Computed values

With r²SCAN, we obtain for Ir$_{3}$Ru$_{3}$V$_{2}$ (Pm, No. 6) a lattice parameter along the a axis of 5.410 Å, a cell length b of 4.282 Å and a lattice constant c of 5.419 Å.

Calculations on TiHf$_{3}$N$_{4}$ (C2/m, No. 12) with r²SCAN yield a lattice parameter along the a axis of 9.999 Å, a cell length b of 4.472 Å and a lattice constant c of 8.931 Å.

Calculations on the point defect Zr$_{\mathrm{Ti}}$ (next to 1 Ru) in RuTaTi$_{4}$ (C2/m, No. 12) (1 in 24) with r²SCAN yield a lattice parameter along the a axis of 9.547 Å, a cell length b of 4.518 Å, a lattice constant c of 5.554 Å, an average distance from the impurity site to its closest neighbour of 2.622 Å and a change in cell volume per atom of 0.917 %.

With r²SCAN, we obtain for the point defect In$_{\mathrm{Sn}}$ in BiSn$_{2}$Cu$_{3}$ (P6$_{3}$/mmc, No. 194) (1 in 12) a lattice parameter along the a axis of 4.222 Å, a lattice constant c of 15.19 Å, a mean dopant–neighbour distance over the 6 closest atoms of 2.752 Å and a change in cell volume per atom of -0.144 %.

With GGA-PBEsol, we obtain for N substituting for O (site 2 of 2) in Gd3YO6 (R-3) (4.17% N) (remark: doubtful) a lattice parameter along the a axis of 9.652 Å, a lattice constant c of 11.37 Å, a mean dopant–neighbour distance over the 4 closest atoms of 2.342 Å and a change in cell volume per atom of 0.261 %.

With GGA-PBEsol, we obtain for CoMn$_{3}$ (P4/mmm, No. 123) (remark: doubtful) a lattice parameter along the a axis of 2.788 Å, a lattice constant c of 5.668 Å, a theoretical density of 8.435 g cm⁻³, an average nearest-neighbour interatomic distance of 2.427 Å and a shortest interatomic contact of 2.426 Å.

Calculations on the point defect P$_{\mathrm{Se}}$ in AlAg$_{2}$BSe$_{4}$ (I-4, No. 82) (1 in 16) with r²SCAN yield a lattice parameter along the a axis of 5.835 Å, a lattice constant c of 10.15 Å, an average distance from the impurity site to its closest neighbour of 1.941 Å and a change in cell volume per atom of -1.063 %.

Calculations on the point defect Sb$_{\mathrm{Sn}}$ (10-fold site) in Sn$_{2}$PdAu$_{3}$In$_{3}$ (P3m1, No. 156) (1 in 8) with r²SCAN yield a lattice parameter along the a axis of 4.545 Å, a lattice constant c of 11.80 Å, a mean dopant–neighbour distance over the 10 closest atoms of 3.172 Å and a change in cell volume per atom of 0.304 %.